rhombohedral ordered Ge₁.₅Si₁.₅N₄ in R3, #146 | G0W0+BSE | refractive index at 589 nm including excitonic effects: 2.173